According to HSE12s+SOC, Hf₂VC₃ (110) (I4/mmm, No. 139) (thickness t = 9.0 Å) has a work function Φ of 3.70 eV.
According to HSE06, ordered Zr₀.₂Ti₀.₈ (100) (I4/m, No. 87) (thickness t = 13.1 Å) has a work function Φ of 3.59 eV.
At the r²SCAN level, Ti₄SiC₂Sb (112̄0) (P6̄m2, No. 187) (thickness t = 6.2 Å) shows a work function Φ of 3.53 eV.
At the r²SCAN level, a thin film exposing the (112̄0) face of Co₂NiSi₃ (~8 Å slab cut parallel to the {110} planes of the cubic parent structure) shows a work function Φ of 4.90 eV.